Calculated properties

- the reaction HfH(NH2)Cl2* → Hf(NH2)Cl2* + H* on Hf/N-terminated HfN(100): harmonic transition-state theory on rev-vdW-DF2 (remark: this method missed its lab check on barriers) log10(k_f/s⁻¹) at 200 °C -2.0, log10(k_f/s⁻¹) at 300 °C 0.7, log10(k_f/s⁻¹) at 400 °C 2.7, log10 of the reverse rate constant in s⁻¹ at 300 °C, per site at unit coverages 9.9